## TaRh$_{5}$Zn$_{4}$ (#123)
r2SCAN results
interband ε$_{2}$ at 3 eV: 14
interband ε$_{2}$ at 5 eV: 9.9

## BaCu4Si2 (I4/mcm)
r2SCAN results
interband ε$_{2}$ at 3 eV: 17
interband ε$_{2}$ at 5 eV: 6.4

## La$_{4}$Ag$_{2}$Au$_{5}$ (#10)
r2SCAN results
interband ε$_{2}$ at 0.5 eV: 85
interband ε$_{2}$ at 0.75 eV: 52
interband ε$_{2}$ at 1 eV: 37
interband ε$_{2}$ at 1.25 eV: 28
interband ε$_{2}$ at 1.5 eV: 17
interband ε$_{2}$ at 2 eV: 10

## MgPdGa$_{2}$ (#63)
r2SCAN results
interband ε$_{2}$ at 0.5 eV: 81
interband ε$_{2}$ at 0.75 eV: 49
interband ε$_{2}$ at 1 eV: 33
interband ε$_{2}$ at 1.25 eV: 26
interband ε$_{2}$ at 1.5 eV: 21
interband ε$_{2}$ at 2 eV: 13

## ordered Mg$_{1.5}$Zn$_{0.5}$Ga (#65)
r2SCAN results
interband ε$_{2}$ at 3 eV: 11
interband ε$_{2}$ at 5 eV: 1.9

## Y2PdAg3 (Pmm2)
r2SCAN results
interband ε$_{2}$ at 3 eV: 6.9
interband ε$_{2}$ at 5 eV: 5.6

## LaGa$_{3}$ (#194)
r2SCAN results
interband ε$_{2}$ at 3 eV: 13
interband ε$_{2}$ at 5 eV: 11

## MgZr$_{3}$Ti (#12)
r2SCAN results
interband ε$_{2}$ at 0.5 eV: 72
interband ε$_{2}$ at 0.75 eV: 59
interband ε$_{2}$ at 1 eV: 51
interband ε$_{2}$ at 1.25 eV: 43
interband ε$_{2}$ at 1.5 eV: 34
interband ε$_{2}$ at 2 eV: 24

## Sr$_{2}$Pt$_{3}$SnGe$_{4}$ (#115)
r2SCAN results
interband ε$_{2}$ at 0.5 eV: 78
interband ε$_{2}$ at 0.75 eV: 45
interband ε$_{2}$ at 1 eV: 28
interband ε$_{2}$ at 1.25 eV: 17
interband ε$_{2}$ at 1.5 eV: 19
interband ε$_{2}$ at 2 eV: 16

## La$_{2}$Mo$_{2}$Ge$_{2}$C (#12)
r2SCAN results
interband ε$_{2}$ at 0.5 eV: 32
interband ε$_{2}$ at 0.75 eV: 30
interband ε$_{2}$ at 1 eV: 23
interband ε$_{2}$ at 1.25 eV: 22
interband ε$_{2}$ at 1.5 eV: 21
interband ε$_{2}$ at 2 eV: 20

## La$_{8}$PdAu$_{2}$ (#12)
r2SCAN results
interband ε$_{2}$ at 0.5 eV: 96
interband ε$_{2}$ at 0.75 eV: 63
interband ε$_{2}$ at 1 eV: 47
interband ε$_{2}$ at 1.25 eV: 39
interband ε$_{2}$ at 1.5 eV: 33
interband ε$_{2}$ at 2 eV: 21

## Pd5Te (C2/m)
r2SCAN results
interband ε$_{2}$ at 3 eV: 11
interband ε$_{2}$ at 5 eV: 5.6

## NaCaPt$_{2}$P$_{2}$ (#26)
r2SCAN results
interband ε$_{2}$ at 0.5 eV: 14
interband ε$_{2}$ at 0.75 eV: 12
interband ε$_{2}$ at 1 eV: 4.2
interband ε$_{2}$ at 1.25 eV: 2.1
interband ε$_{2}$ at 1.5 eV: 5.2
interband ε$_{2}$ at 2 eV: 20

## TiCoRhSn (F-43m)
r2SCAN results
interband ε$_{2}$ at 0.5 eV: 0.04
interband ε$_{2}$ at 0.75 eV: 1.1
interband ε$_{2}$ at 1 eV: 21
interband ε$_{2}$ at 1.25 eV: 22
interband ε$_{2}$ at 1.5 eV: 13
interband ε$_{2}$ at 2 eV: 21

## YbMo2Al4 (I4/mmm)
r2SCAN results
interband ε$_{2}$ at 0.5 eV: 49
interband ε$_{2}$ at 0.75 eV: 45
interband ε$_{2}$ at 1 eV: 30
interband ε$_{2}$ at 1.25 eV: 22
interband ε$_{2}$ at 1.5 eV: 23
interband ε$_{2}$ at 2 eV: 18

## VWMo$_{14}$ (#65)
r2SCAN results
interband ε$_{2}$ at 0.5 eV: 19
interband ε$_{2}$ at 0.75 eV: 20
interband ε$_{2}$ at 1 eV: 23
interband ε$_{2}$ at 1.25 eV: 25
interband ε$_{2}$ at 1.5 eV: 28
interband ε$_{2}$ at 2 eV: 30

## Ca$_{2}$NiPd$_{3}$Sn$_{4}$ (#115)
r2SCAN results
interband ε$_{2}$ at 3 eV: 4.8
interband ε$_{2}$ at 5 eV: 7.4

## HoD3-type TmH$_{3}$
r2SCAN results
interband ε$_{2}$ at 0.5 eV: 0.00
interband ε$_{2}$ at 0.75 eV: 0.00
interband ε$_{2}$ at 1 eV: 0.00
interband ε$_{2}$ at 1.25 eV: 0.00
interband ε$_{2}$ at 1.5 eV: 0.01
interband ε$_{2}$ at 2 eV: 0.33

## YbIn (Pm-3m)
r2SCAN results
interband ε$_{2}$ at 3 eV: 11
interband ε$_{2}$ at 5 eV: 3.0

## TaNb$_{2}$W$_{5}$ (#139)
r2SCAN results
interband ε$_{2}$ at 0.5 eV: 47
interband ε$_{2}$ at 0.75 eV: 31
interband ε$_{2}$ at 1 eV: 26
interband ε$_{2}$ at 1.25 eV: 28
interband ε$_{2}$ at 1.5 eV: 28
interband ε$_{2}$ at 2 eV: 19

## LaMgBi2 (P4/nmm)
r2SCAN+rVV10 results
interband ε$_{2}$ at 3 eV: 18
interband ε$_{2}$ at 5 eV: 7.5

## Ba$_{2}$AgAu$_{3}$ (#69)
r2SCAN results
interband ε$_{2}$ at 0.5 eV: 24
interband ε$_{2}$ at 0.75 eV: 20
interband ε$_{2}$ at 1 eV: 9.4
interband ε$_{2}$ at 1.25 eV: 10
interband ε$_{2}$ at 1.5 eV: 14
interband ε$_{2}$ at 2 eV: 13

## SrPd$_{2}$SiP (#107)
r2SCAN results
interband ε$_{2}$ at 0.5 eV: 34
interband ε$_{2}$ at 0.75 eV: 20
interband ε$_{2}$ at 1 eV: 22
interband ε$_{2}$ at 1.25 eV: 17
interband ε$_{2}$ at 1.5 eV: 17
interband ε$_{2}$ at 2 eV: 12

## Mg2RuSn (P63/mmc)
r2SCAN results
interband ε$_{2}$ at 3 eV: 7.9
interband ε$_{2}$ at 5 eV: 9.3

## Ni$_{2}$GaGe$_{3}$ (#20)
r2SCAN results
interband ε$_{2}$ at 3 eV: 19
interband ε$_{2}$ at 5 eV: 12

## Sr$_{3}$Zn$_{4}$Si$_{4}$ (#71)
r2SCAN results
interband ε$_{2}$ at 0.5 eV: 12
interband ε$_{2}$ at 0.75 eV: 15
interband ε$_{2}$ at 1 eV: 13
interband ε$_{2}$ at 1.25 eV: 14
interband ε$_{2}$ at 1.5 eV: 8.4
interband ε$_{2}$ at 2 eV: 12

## Ba$_{4}$PtZn$_{3}$ (#25)
r2SCAN results
interband ε$_{2}$ at 0.5 eV: 61
interband ε$_{2}$ at 0.75 eV: 38
interband ε$_{2}$ at 1 eV: 27
interband ε$_{2}$ at 1.25 eV: 22
interband ε$_{2}$ at 1.5 eV: 17
interband ε$_{2}$ at 2 eV: 9.9

## Y2Ru4IrB4 (Fmmm)
r2SCAN results
interband ε$_{2}$ at 0.5 eV: 78
interband ε$_{2}$ at 0.75 eV: 50
interband ε$_{2}$ at 1 eV: 31
interband ε$_{2}$ at 1.25 eV: 24
interband ε$_{2}$ at 1.5 eV: 18
interband ε$_{2}$ at 2 eV: 12

## Ba$_{4}$NiGa$_{3}$ (#25)
r2SCAN results
interband ε$_{2}$ at 3 eV: 9.1
interband ε$_{2}$ at 5 eV: 3.9

## Ba$_{2}$Pd$_{5}$P$_{4}$ (#69)
r2SCAN results
interband ε$_{2}$ at 3 eV: 6.4
interband ε$_{2}$ at 5 eV: 6.4

## Ru$_{2}$MnGe (#123)
r2SCAN results
interband ε$_{2}$ at 0.5 eV: 43
interband ε$_{2}$ at 0.75 eV: 36
interband ε$_{2}$ at 1 eV: 21
interband ε$_{2}$ at 1.25 eV: 25
interband ε$_{2}$ at 1.5 eV: 30
interband ε$_{2}$ at 2 eV: 22

## Zr$_{5}$Ge$_{4}$ (#193)
r2SCAN results
interband ε$_{2}$ at 0.5 eV: 39
interband ε$_{2}$ at 0.75 eV: 26
interband ε$_{2}$ at 1 eV: 26
interband ε$_{2}$ at 1.25 eV: 22
interband ε$_{2}$ at 1.5 eV: 20
interband ε$_{2}$ at 2 eV: 22